Simulation summary

r2SCAN+rVV10 gives LiAg₃Si₂O₆ in P2₁ an E_form of -1.86 eV per atom.
r2SCAN+U predicts that BeTi₂O₃ in P6̄2m has an E_form of -2.55 eV per atom.
HSE06 hybrid DFT predicts that CdZnSi₂P₄ in I4̄ has an E_form of -0.32 eV per atom.
optB86b-vdW predicts that GeSe in Pbam has an E_form of -0.25 eV per atom. In experiments on GeSe (Pnma), the formation enthalpy is -50.3 kJ/mol (298.15 K, fluorine combustion calorimetry).
r2SCAN meta-GGA gives K₂Ba₄Sn₇Sb₂O₂₄ in P1̄ an E_form of -2.09 eV per atom.
DFT (PBEsol) predicts that MgHg₂ in I4/mmm has an E_form of -0.22 eV per atom. In experiments on MgHg2 (I4/mmm), the formation enthalpy is -0.209 eV/atom (298 K, Knudsen effusion mass spectrometry).
r2SCAN meta-GGA predicts that NiPt₃Zn₂H₂ in P3̄m1 has an E_form of -0.18 eV per atom.
r2SCAN+rVV10 predicts that ZrTeSe₂ in Pmn2₁ has an E_form of -1.13 eV per atom.
r2SCAN+rVV10 predicts that B1 AlN has an E_form of -1.53 eV per atom. Experimentally, AlN (P63mc) has a formation enthalpy of -318 kJ/mol (298.15 K).
r2SCAN+rVV10 predicts that Mg₂GeS₄ in Imma has an E_form of -1.01 eV per atom.
r2SCAN+rVV10 predicts that K2CuCdSiAs3 in Pm has an E_form of -0.28 eV per atom.
r2SCAN meta-GGA predicts that CaAl₂O₄ in P2₁/c has an E_form of -3.32 eV per atom. Experimentally, it has a formation enthalpy of -556.18 kcal/mol, or -3.4455 eV/atom (298 K).
r2SCAN meta-GGA gives Co₂AlB₂ in Cmmm an E_form of -0.26 eV per atom.
r2SCAN meta-GGA predicts that Tc5Si3 in I4/mcm has an E_form of -0.43 eV per atom.
HSE06+D3 predicts that CaBiO₂Cl in Pnma has an E_form of -2.11 eV per atom.
r2SCAN+rVV10 predicts that GaTe in I4/mcm has an E_form of -0.23 eV per atom. Experimentally, GaTe (C2/m) has a formation enthalpy of -78.8 kJ/mol (298 K, calorimetry).
HSE06 hybrid DFT gives GeAsP in Pbam an E_form of -0.06 eV per atom.
r2SCAN meta-GGA predicts that HfZrCu in I4mm has an E_form of -0.14 eV per atom.
r2SCAN meta-GGA predicts that TeSe₂ in P2/c has an E_form of 0.01 eV per atom.
r2SCAN meta-GGA gives A15 Mo₃Re an E_form of 0.00 eV per atom.
r2SCAN meta-GGA gives ScHf4Ir3Pt2Sn2Bi2Te in Imm2 an E_form of -0.92 eV per atom.
r2SCAN meta-GGA gives Fr₂Rb₂Se in R3̄m an E_form of -0.72 eV per atom.
r2SCAN+rVV10 predicts that CdBe4Te5 in I-4m2 has an E_form of -0.44 eV per atom.
r2SCAN meta-GGA predicts that AgCu2PSe4 in I-4 has an E_form of -0.16 eV per atom.